Computed values

Task: estimate the r2SCAN+U+rVV10 result for InVF₂ (No. 166).
Answer: average Bader volume per In atom 34.0 Å3, average Bader volume per V atom 11.0 Å3 and average Bader volume per F atom 14.3 Å3

Q: What does r2SCAN+U give for CaFeO₃ (No. 74)?
A: The average Bader volume per Ca atom is 11.3 Å3, the average Bader volume per Fe atom is 6.6 Å3 and the average Bader volume per O atom is 11.9 Å3.